When Sr6Cu5AgZn6 (P-6) is calculated with PET-OMat-S (machine-learned potential) (remark: doubtful: the cell and its end members may not have kept one structure), the energy of mixing from SrAgZn and SrCuZn in the P-62m structure is -0.879 meV/atom.